antipolar Pbca HfO<sub>2</sub> (010) slab in vacuum (4 cation layers), clean slab, indexed to a 10.0 × 5.2 × 5.0 Å bulk cell
functional: r²SCAN+rVV10
remark: not checked against measurements; it may have no barrier to the lower form; only metastable; the k-mesh can miss a band edge
ionisation potential averaged over the two faces: 8.33 eV
electron affinity averaged over both surfaces: 4.26 eV
calculated band gap (counting any surface states): 4.06 eV

antipolar Pbca Hf<sub>0.5</sub>Zr<sub>0.5</sub>O<sub>2</sub> (100) slab in vacuum (6 cation layers), indices for lattice parameters 10.0, 5.2 and 5.1 Å, cation planes alternately Hf and Zr, ε<sub>biaxial</sub> = -3%, pristine surfaces
functional: one-shot HSE06 on r²SCAN+rVV10 orbitals and geometries
remark: this method missed its lab check; it may have no barrier to the lower form; only metastable; the k-mesh can miss a band edge
ionization energy from the bulk VBM averaged over both surfaces: 8.89 eV

a free-standing (101) film of 8 cation layers cut from polar orthorhombic (Pca21) ZrO2, polar axis c, 1×2 cell, with 1 × (O²⁻ added on the positive face and O²⁻ taken off on the negative face) per 74 Å² cell
functional: r²SCAN+rVV10
remark: the same calculation in HSE06 missed its lab check; the k-mesh can miss a band edge
bulk-referenced IP on the positive side of the polarization: 6.83 eV
depth of the bulk valence band maximum below the vacuum level of the negative polar face: 6.43 eV